Computed values

Task: estimate the r2SCAN on HSE06 geometries result for zirconium incorporated on the aluminum sublattice paired with interstitial nitrogen in wurtzite AlN (charge -1, spin 1/2, about C1 symmetry, nucleus: Al with 4 N at 1.78 to 1.92 Å, 1.78 Å from the atom with the most spin) (remark: this charge is never the stable one).
Answer: ²⁷Al C_Q 9.32 MHz and net spin within the atom's Voronoi cell 0.009 electrons

Q: What does DD-PBE0 on HSE06 geometries give for technetium incorporated on the aluminum sublattice in α-Al₂O₃ [R3̄c] (charge +2, spin 1, about C1 symmetry, nucleus: Al with 6 O at 1.79 to 2.12 Å, 2.88 Å from the atom with the most spin)?
A: The ²⁷Al C_Q is -3.90 MHz and the net spin within the atom's Voronoi cell is 0.003 electrons.